Na2NiCrF7 [Imma]; r²SCAN+U; bulk modulus: 68 GPa
YGa3 [P6_3/mmc, no. 194]; r²SCAN+rVV10; bulk modulus: 80 GPa